| crystal | space group | theory | bulk elastic modulus [GPa] |
|---|---|---|---|
| KAsS2 | R-3m, rhombohedral | DFT-PBEsol | 50 |